{"formula": "Si(111) with one H on each top Si atom", "case": "etch step (*Si)SiCl3 + Cl(g) → *Si• + SiCl4(g) (Cl• breaking the last Si-Si back bond; once the site has reacted with 2 HCl), 1.15 nm² cell", "xc": "r2SCAN+rVV10", "remark": "this method missed its lab check on barriers; a barrierless path may exist; its electronic state is in doubt; semilocal DFT tends to lower or remove radicals' barriers; the path was followed in a higher electronic state", "E_a from the adsorbed state [eV]": 0.30, "backward barrier from the adsorbed product state [eV]": 3.07}
{"formula": "a-SiO2, surface OH number density = 4.1 per nm²", "case": "etch step (*O)2SiF2 + HF(g) → (*O)SiF3 + *OH (HF breaking the Si-O back bond; once the site has reacted with 1 HF), at a site where one Si atom starts bonded to F at 1.57, F at 1.57, O at 1.61, O at 1.61 Å, 1.45 nm² cell", "xc": "rev-vdW-DF2//r2SCAN+rVV10", "remark": "r2SCAN+rVV10 missed its lab check on barriers; one patch of a glass that a learned potential made; one site of one small amorphous model; the surface is metastable, as it has a lower form", "E_a from the adsorbed state [eV]": 1.45, "transition-state energy relative to the separated reactants [eV]": 0.76, "activation barrier in the reverse direction [eV]": 1.27}
{"formula": "H-terminated Si0.5Ge0.5(100)-(2×1) surface with one H per dimer atom", "case": "etch step (*Ge)(*GeH)(*Si)SiH + HF(g) → (*Ge)(*Si)SiHF + *GeH2 (HF breaking the Si-Ge dimer bond), at a site where one Si atom starts bonded to H at 1.49, Si at 2.36, Ge at 2.40, Ge at 2.45 Å, 1.22 nm² cell", "xc": "ωB97M-V//r2SCAN+rVV10", "remark": "r2SCAN+rVV10 missed its lab check on barriers; one random arrangement of the alloy", "E_a from the adsorbed state [eV]": 1.62, "transition-state energy relative to the separated reactants [eV]": 1.40, "activation barrier in the reverse direction [eV]": 2.63, "overall barrier (largest rise from any state to a later one) [eV]": 1.62}